First-principles data

We ran r2SCAN-D4//PBE0-D3(BJ) on the gas-phase reaction Hf(MeCp)2Me(OMe) + HF → Hf(MeCp)2F(OMe) + CH4 and found that its ΔH_rxn at 298 K is -217.2 kJ mol⁻¹.